{"compound": "wurtzite ZnO(0001) slab between two MoSi₂(110) contacts held at equal potential", "system": "8 cation planes thick, tetragonal MoSi2 strained to fit the film, abrupt single-domain model, planes counted from the interface that the polarization points away from", "method": "r2SCAN+rVV10", "remark": "not checked against measurements; the electrode is strained by up to 5.6%", "density of states at the Fermi level in cation plane 7 [per eV per cation]": 0.012, "density of states at the Fermi level in cation plane 8 [per eV per cation]": 0.076}